Computed values

r²SCAN+rVV10 gives monoclinic NaSbBr4(22-1) surface (P2/c, no. 13) a surface energy of 0.2 J/m2.

r²SCAN gives tetragonal Y2IrGa8(101) surface (P4/mmm, no. 123) a surface energy of 1.1 J/m2.

r²SCAN+rVV10 predicts that monoclinic PbTi2O6(110) surface (C2/m, no. 12) has a surface energy of 1.1 J/m2.

r²SCAN gives the (010) surface of V3O5 (P2/c) a surface energy of 1.4 J/m2.

r²SCAN+U gives a (110) slab of triclinic CaFeO(AsO4) (P-1, no. 2) a surface energy of 0.5 J/m2.

r²SCAN gives cubic CaYAl4(311) surface (F-43m, no. 216) a surface energy of 1.1 J/m2.

r²SCAN predicts that the (001) surface of Ag7AuTa4Nb4O24 (I4mm) (remark: perhaps lowered by a distortion) has a surface energy of 0.9 J/m2.

r²SCAN+rVV10 gives tetragonal Si3As4(110) surface (I-42m, no. 121) a surface energy of 0.9 J/m2.

r²SCAN predicts that orthorhombic Y2Pd5Zn5(001) surface (Pmmm, no. 47) has a surface energy of 1.3 J/m2.

r²SCAN+rVV10 gives monoclinic Nb3Mo7(10-1) surface (C2/m, no. 12) a surface energy of 3.5 J/m2.

r²SCAN predicts that monoclinic lithium metaplumbate(001) surface (C2/c, no. 15) has a surface energy of 0.7 J/m2.

r²SCAN predicts that the (11-21) surface of Tb3Pt2In3 (P-62m) has a surface energy of 1.1 J/m2.

r²SCAN predicts that tetragonal BaAu2O4(213) surface (I4_1/a, no. 88) (remark: may be polar) has a surface energy of 1.4 J/m2.

r²SCAN gives monoclinic Y4Pt3Ga(102) surface (Pm, no. 6) a surface energy of 1.2 J/m2.

r²SCAN gives monoclinic Gd4O4(BO3)Cl(001) surface (P2_1/c, no. 14) a surface energy of 0.9 J/m2.

r²SCAN predicts that hexagonal TmFe3Si2(21-31) surface (P6/mmm, no. 191) has a surface energy of 2.1 J/m2.

r²SCAN gives the (101) surface of Zr3As (P42/n) a surface energy of 1.8 J/m2.

r²SCAN gives orthorhombic KAgS(301) surface (Pnma, no. 62) a surface energy of 0.3 J/m2.

r²SCAN predicts that hexagonal Y2Ni12As7(10-10) surface (P-6, no. 174) (spin polarisation off) has a surface energy of 1.1 J/m2.

r²SCAN+D4 predicts that orthorhombic Th2CI3(120) surface (Pbcn, no. 60) has a surface energy of 0.1 J/m2.

r²SCAN+rVV10 predicts that hexagonal LaPtSn(21-31) surface (P-62m, no. 189) has a surface energy of 1.3 J/m2.

r²SCAN+rVV10 gives trigonal La4S2Cl3(0001) surface (P-3m1, no. 164) a surface energy of 0.1 J/m2.

r²SCAN predicts that tetragonal ZrCdZn2(111) surface (P4/mmm, no. 123) has a surface energy of 1.4 J/m2.

r²SCAN+rVV10 predicts that tetragonal K3Ca2F7(001) surface (I4/mmm, no. 139) has a surface energy of 0.4 J/m2.

r²SCAN predicts that the (10-11) surface of Rh2Zn3Sn2 (P63/mmc) has a surface energy of 1.2 J/m2.

r²SCAN gives monoclinic PbZrO4(11-1) surface (P2/c, no. 13) a surface energy of 1.1 J/m2.

r²SCAN gives cubic hafnium dodecaboride(100) surface (Fm-3m, no. 225) a surface energy of 2.6 J/m2.

r²SCAN+rVV10 predicts that monoclinic CuGe2P3(101) surface (Cc, no. 9) has a surface energy of 1.0 J/m2.

r²SCAN gives orthorhombic HfWRe(211) surface (Imma, no. 74) a surface energy of 3.2 J/m2.

r²SCAN predicts that the (010) surface of Co3Pb5Ge (C2/m) has a surface energy of 0.6 J/m2.

r²SCAN gives the (101) surface of ZrPd6Zn (P4/mmm) a surface energy of 1.8 J/m2.

r²SCAN gives the (20-23) surface of DyAuGe (P63mc) a surface energy of 1.3 J/m2.